{"formula": "Ti6Ru7Al16", "sg": "#225", "xc": "LAK", "density of states within about 0.4 eV of the Fermi level [states/eV per atom]": 0.680}
{"formula": "Co2NiAl3", "sg": "#156", "xc": "DFT-PBEsol", "density of states within about 0.4 eV of the Fermi level [states/eV per atom]": 0.699, "spin polarisation near the Fermi level [%]": -35.15, "largest spin moment on one atom [μB]": 1.296}
{"formula": "LaRhSn5", "sg": "#123", "xc": "DFT-HSE06", "density of states within about 0.4 eV of the Fermi level [states/eV per atom]": 0.401}
{"formula": "Zr2BiAs", "sg": "#194", "case": "Pb_Bi, on 1 of 8 sublattice sites", "xc": "HSEsol", "density of states within about 0.4 eV of the Fermi level [states/eV per atom]": 0.320}
{"formula": "La2Ru3Co", "sg": "#166", "case": "Y_La, on 1 of 8 sublattice sites", "xc": "DFT-PBEsol", "density of states within about 0.4 eV of the Fermi level [states/eV per atom]": 1.317, "spin polarisation near the Fermi level [%]": -22.47, "largest spin moment on one atom [μB]": 0.901}
{"formula": "Zr2InN", "sg": "#194", "case": "W_Zr, on 1 of 16 sublattice sites", "xc": "DFT-HSE06", "density of states within about 0.4 eV of the Fermi level [states/eV per atom]": 0.330}
{"formula": "C15 TiCr2", "case": "Si_Cr, on 1 of 16 sublattice sites", "xc": "r2SCAN+rVV10", "density of states within about 0.4 eV of the Fermi level [states/eV per atom]": 0.760}
{"formula": "Ru7Ir3", "sg": "P-6m2", "xc": "DFT-PBEsol", "density of states within about 0.4 eV of the Fermi level [states/eV per atom]": 0.865}
{"formula": "NbCrPt6", "sg": "#123", "case": "neutral O_i, 32-atom supercell", "xc": "DFT-PBEsol", "density of states within about 0.4 eV of the Fermi level [states/eV per atom]": 0.755, "spin polarisation near the Fermi level [%]": 49.83, "net spin moment of the cell [μB]": 13.43, "largest spin moment on one atom [μB]": 3.245}
{"formula": "HfRh2Ga", "sg": "#123", "case": "Au_Rh, on 1 of 16 sublattice sites", "xc": "DFT-r2SCAN", "density of states within about 0.4 eV of the Fermi level [states/eV per atom]": 0.503}
{"formula": "Y8As3PS4", "sg": "#166", "xc": "DFT-HSE06", "density of states within about 0.4 eV of the Fermi level [states/eV per atom]": 0.278}
{"formula": "Pd12AgSn3", "sg": "#123", "case": "neutral B_i, 32-atom supercell", "xc": "DFT-PBEsol", "remark": "doubtful", "density of states within about 0.4 eV of the Fermi level [states/eV per atom]": 0.554}
{"formula": "Mg2LaPt", "sg": "#63", "case": "In_Mg, on 1 of 12 sublattice sites", "xc": "r2SCAN+SOC", "density of states within about 0.4 eV of the Fermi level [states/eV per atom]": 0.515}
{"formula": "Sc3Hf2ZrN6", "sg": "C2/m", "case": "neutral Sc-on-Hf antisite, 36-atom cell", "xc": "r2SCAN+SOC", "density of states within about 0.4 eV of the Fermi level [states/eV per atom]": 0.213}
{"formula": "La5InAl4", "sg": "#123", "case": "neutral Vac_La (site 3 of 3), 40-atom supercell", "xc": "DFT-HSE06", "density of states within about 0.4 eV of the Fermi level [states/eV per atom]": 0.455}
{"formula": "iridium monoboride", "sg": "#63", "xc": "DFT (LDA)", "density of states within about 0.4 eV of the Fermi level [states/eV per atom]": 0.143}
{"formula": "Ca3Ta3WN7Cl", "sg": "Cm", "case": "close pair", "xc": "DFT (LDA)", "density of states within about 0.4 eV of the Fermi level [states/eV per atom]": 0.350}
{"formula": "Ba3MgAg2", "sg": "#123", "case": "neutral Ag_Mg, 24-atom supercell", "xc": "DFT-PBEsol", "density of states within about 0.4 eV of the Fermi level [states/eV per atom]": 0.876}
{"formula": "BaMg2Ag4Zn", "sg": "#166", "case": "Pt_Ag (13-fold site), on 1 of 16 sublattice sites", "xc": "r2SCAN+SOC", "density of states within about 0.4 eV of the Fermi level [states/eV per atom]": 0.403}
{"formula": "Y3CuAg2", "sg": "P4/mmm", "xc": "DFT-HSE06", "remark": "doubtful", "density of states within about 0.4 eV of the Fermi level [states/eV per atom]": 0.576}
{"formula": "D019 WCo3", "sg": "#194", "case": "Ga_Co, dopant: Ga, 16.7%", "xc": "PBEsol+SOC", "density of states within about 0.4 eV of the Fermi level [states/eV per atom]": 0.886, "net spin moment of the cell [μB]": 0.645, "largest spin moment on one atom [μB]": 0.354, "largest orbital moment on one atom, in size [μB]": 0.024}
{"formula": "Co2Ag2Cu3", "sg": "#8", "case": "Au_Ag (next to 4 Ag, 5 Co and 3 Cu), on 1 of 10 sublattice sites", "xc": "DFT-PBEsol", "density of states within about 0.4 eV of the Fermi level [states/eV per atom]": 0.736, "spin polarisation near the Fermi level [%]": -57.08, "net spin moment of the cell [μB]": 15.83, "largest spin moment on one atom [μB]": 1.660}
{"formula": "BaBiO3", "sg": "P-1", "xc": "OFR2", "density of states within about 0.4 eV of the Fermi level [states/eV per atom]": 0.064}
{"formula": "MgCdHg3O5", "sg": "#8", "xc": "DFT-r2SCAN", "density of states within about 0.4 eV of the Fermi level [states/eV per atom]": 0.125}
{"formula": "Ta4Mn5Al", "sg": "#123", "case": "neutral Vac_Ta (8-fold site), 40-atom supercell", "xc": "DFT-r2SCAN", "density of states within about 0.4 eV of the Fermi level [states/eV per atom]": 0.598, "spin polarisation near the Fermi level [%]": -27.79, "net spin moment of the cell [μB]": 17.74, "largest spin moment on one atom [μB]": 2.716}
{"formula": "BaCu2Sb2", "sg": "#129", "xc": "DFT-HSE06", "density of states within about 0.4 eV of the Fermi level [states/eV per atom]": 0.262}
{"formula": "L12-ordered Au3Cu", "xc": "SG4", "density of states within about 0.4 eV of the Fermi level [states/eV per atom]": 0.298}
{"formula": "TiMo3C2N2", "sg": "#187", "xc": "rMS-RPBEl", "density of states within about 0.4 eV of the Fermi level [states/eV per atom]": 0.512}
{"formula": "HfNb4MoN6", "sg": "#146", "case": "W_Hf, on 1 of 4 sublattice sites", "xc": "DFT-r2SCAN", "density of states within about 0.4 eV of the Fermi level [states/eV per atom]": 0.145}
{"formula": "V5InBC", "sg": "Imm2", "xc": "DFT-PBEsol", "density of states within about 0.4 eV of the Fermi level [states/eV per atom]": 0.644, "shear modulus (Hill average) [GPa]": 83.47, "Young's modulus (Hill average) [GPa]": 219.7, "highest zone-centre vibration of the computed cell [cm⁻¹]": 669.4, "energy of mixing from V5InC2 and V5InB2 in the Immm structure [meV/atom]": -4.495, "Poisson's ratio (Hill average)": 0.316}
{"formula": "BaSrCa2Pt", "sg": "#123", "case": "neutral Ca_Ba, 30-atom supercell", "xc": "DFT-HSE06", "density of states within about 0.4 eV of the Fermi level [states/eV per atom]": 0.629}
{"formula": "Ti8AlC4", "sg": "#12", "case": "neutral H_i, 26-atom supercell", "xc": "DFT-HSE06", "density of states within about 0.4 eV of the Fermi level [states/eV per atom]": 0.384}